According to DFT (r2SCAN), Ru2Ni3Al2Si3 (space group Amm2) has an average distance between Si and its 14 nearest neighbours of 2.646 Å.